Computed values

## Na<sub>4</sub>Ag<sub>2</sub>PSb (space group Amm2, #38)
DFT-r2SCAN results
average volume per atom: 24 Å³ per atom

## TiNbAl<sub>2</sub> intermetallic (space group P4/mmm, #123)
OFR2 results
calculated bandgap: 0.0 eV

## LiK<sub>2</sub>BiF<sub>6</sub> (lithium potassium bismuth fluoride) (space group R-3, #148)
DFT-HSE06 results
average volume per atom: 16 Å³ per atom

## MgZnO2 (space group P63mc)
PET-MAD-S 1.6 (machine-learned potential) results
directionally averaged lattice thermal conductivity κ<sub>L</sub> at 300 K: 38.10 W/mK
basal-plane (⊥ c) lattice thermal conductivity at T = 300 K: 45.07 W/mK
lattice thermal conductivity parallel to c (300 K): 24.18 W/mK
average lattice thermal conductivity of the isotopically pure crystal at 300 K: 41.64 W/mK

## NiAu3 (space group P4/mmm), -4.5% biaxial strain in the (001) plane, other dimensions held
DFT-HSE06 results
calculated bandgap: 0.0 eV

## In<sub>5</sub>AlP<sub>6</sub> (indium aluminum phosphide) (space group P3m1, #156)
HISS results
m<sub>e</sub>*: 0.13 m0

## VPtGa<sub>2</sub> intermetallic (space group P4/mmm, #123)
DFT-HSE06 results
frequency of the lowest Γ-point optical mode (negative values denote imaginary frequencies): 66.54 cm-1

## LiLaAg<sub>2</sub>P<sub>2</sub> (lithium lanthanum silver phosphide) (space group P-3m1, #164)
DFT-r2SCAN results
m<sub>e</sub>*: 0.23 m0

## SrMg<sub>2</sub>As<sub>2</sub> (strontium magnesium arsenide) (space group I4/mmm, #139)
DFT (LDA) results
E<sub>onset</sub> (α = 10 μm⁻¹): 1.837 eV
optical reflectivity at a wavelength of 589 nm: 44.98 %
n(589 nm): 4.685
imaginary refractive index (589 nm): 1.318
n(193 nm): 0.975
imaginary refractive index (193 nm): 2.089

## NbMoSi<sub>4</sub> (niobium molybdenum silicide) (space group C2/m, #12), at 4.5 GPa
SevenNet-l3i5 (machine-learned potential) results
average volume per atom: 14 Å³ per atom

## Na<sub>2</sub>HgSe<sub>2</sub> (sodium mercury selenide) (space group I4/mmm, #139), +0.8% biaxial strain in the (001) plane
optB88-vdW results
calculated E<sub>g</sub> (direct): 1.418 eV

## CaRhCoP<sub>2</sub> (calcium rhodium cobalt phosphide) (space group I-4m2, #119), +4.5% shear strain between [110] and [001]
r2SCAN+rVV10 results
magnetization M: 0.2 μB per atom

## Zn<sub>6</sub>SSe<sub>2</sub>Te<sub>3</sub> (space group Pm, #6)
r2SCAN+D4 results
hole effective mass (harmonic mean over directions): 0.273 m0

## Zn<sub>2</sub>CuAl intermetallic (space group Cmmm, #65)
r2SCAN-L results
density of states within about 0.2 eV of the Fermi energy: 0.284 states/eV per atom
Fermi velocity averaged over the Fermi surface: 10.25 10⁵ m/s

## MgNb<sub>2</sub>Ni<sub>3</sub> intermetallic (space group P4/mmm, #123), -0.8% biaxial strain in the (001) plane
HSEsol results
calculated bandgap: 0.0 eV

## KRbLaSbSe<sub>4</sub> (space group P2/m, #10)
DFT-r2SCAN results
average volume per atom: 32 Å³ per atom